DFT results

Crystal & Space group & Theory & Result \\
\hline
RbPaBi$_{2}$ & No. 166 & r²SCAN+rVV10 & enthalpy of formation -0.38 eV atom⁻¹ \\
RhNpO$_{4}$ & No. 109 & r²SCAN+U & cell volume per atom 12.8 Å^3/atom \\
Zr$_{5}$Al & No. 65 & r²SCAN & real part of the dielectric function at 633 nm -5.2; dielectric loss factor ε″ at 633 nm wavelength 23 \\
ordered LaSb$_{0.25}$P$_{0.75}$ & No. 47 & r²SCAN+rVV10 & average QTAIM atomic volume of La 23.0 Å^3; average QTAIM atomic volume of Sb 40.7 Å^3; average QTAIM atomic volume of P 34.4 Å^3 \\